r2SCAN and r2SCAN+rVV10 gives Te2Se (R3m) (remark: signs depend on the cell's orientation) an electro-optical coefficient r22 of -9.79 pm/V, an electro-optical coefficient r33 of -9.76 pm/V, an electro-optical coefficient r51 of 2.61 pm/V and an electro-optical coefficient r13 of -0.86 pm/V. r2SCAN meta-GGA predicts that trigonal Ga₅La₃SiO₁₄ (P3, #143) has a largest thin-film piezoelectric coefficient e_31,f of 2.90 C/m2 and a highest piezoelectric harvester figure of merit of 22.6 GPa. HSE06+SOC predicts that mobile electrons in orthorhombic RhNbGe (Pnma, #62) has a thermoelectric power at 600 K and a carrier density of 1e+18 cm⁻³ of 15 μV K⁻¹, a thermoelectric power at 600 K and a carrier density of 1e+19 cm⁻³ of 14 μV K⁻¹, a thermoelectric power at 600 K and a carrier density of 1e+20 cm⁻³ of 12 μV K⁻¹ and a thermoelectric power at 600 K and a carrier density of 1e+21 cm⁻³ of -16 μV K⁻¹. r2SCAN+U and HSE06 predicts that rhombohedral CoGeF₆ (R-3, #148) has a strongest IR peak position of 598 cm^-1, a maximum IR mode intensity of 746 km/mol, a total IR intensity of 2054 km/mol and an ω_LO,max of 691 cm^-1. r2SCAN meta-GGA predicts that tetragonal AlCuSiSe₄ (I-4, #82) (at 600 kelvin) has a lattice thermal conductivity along the a axis within a single 100 nm grain of 1.6 W/(m·K), an intragrain lattice thermal conductivity along b for a grain size of 100 nm of 1.6 W/(m·K) and a single-grain lattice thermal conductivity κ_l (c axis, 100 nm grain) of 2.1 W/(m·K). r2SCAN meta-GGA predicts that Sr2YGaS5 (Cmc21) has a strongest IR peak position of 197 cm^-1, a maximum IR mode intensity of 601 km/mol, a total IR intensity of 3461 km/mol and an ω_LO,max of 406 cm^-1. r2SCAN+rVV10 predicts that orthorhombic AuCsAs (Cmce, #64) has a ΔE_hull of 0.0 meV per atom, an E_coh per atom of 3.13 eV atom⁻¹, a mass density of 7.01 g/cm³ and a ΔH_f (incl. SOC) of -0.568 eV atom⁻¹. r2SCAN meta-GGA gives Mn6Ni16Si7 (Fm-3m) a vibrational Helmholtz free energy at 50 K of 43 meV per atom, a vibrational Helmholtz free energy at 100 K of 41 meV per atom, a vibrational Helmholtz free energy at 200 K of 28 meV per atom, a vibrational Helmholtz free energy at 298 K of 6 meV per atom, a vibrational Helmholtz free energy at 600 K of -104 meV per atom and a vibrational Helmholtz free energy at 1000 K of -308 meV per atom. r2SCAN and r2SCAN+rVV10 predicts that orthorhombic GaBi₃S₆ (Cmc2₁, #36) (remark: signs depend on the cell's orientation) has a linear electrooptic coefficient r42 (ionic term) of -9.15 pm/V, a linear electrooptic coefficient r23 (ionic term) of -5.17 pm/V, a linear electrooptic coefficient r33 (ionic term) of 3.72 pm/V, a linear electrooptic coefficient r51 (ionic term) of -4.11 pm/V and a linear electrooptic coefficient r13 (ionic term) of -3.23 pm/V. r2SCAN meta-GGA predicts that cubic pyrochlore Ta₂Ca₂O₇ has an ω_LO,max of 779 cm^-1. r2SCAN+U predicts that cubic Sc₂MnO₄ (Fd-3m, #227) has a vibrational Helmholtz free energy at 50 K of 66 meV per atom, a vibrational Helmholtz free energy at 100 K of 65 meV per atom, a vibrational Helmholtz free energy at 200 K of 57 meV per atom, a vibrational Helmholtz free energy at 298 K of 43 meV per atom, a vibrational Helmholtz free energy at 600 K of -38 meV per atom and a vibrational Helmholtz free energy at 1000 K of -200 meV per atom. HSE06+SOC predicts that mobile electrons in monoclinic LiRbSO₄ (P2₁/c, #14) has a thermoelectric power at 900 K and a carrier density of 1e+18 cm⁻³ of -565 μV K⁻¹, a thermoelectric power at 900 K and a carrier density of 1e+19 cm⁻³ of -368 μV K⁻¹ and a thermoelectric power at 900 K and a carrier density of 1e+20 cm⁻³ of -181 μV K⁻¹.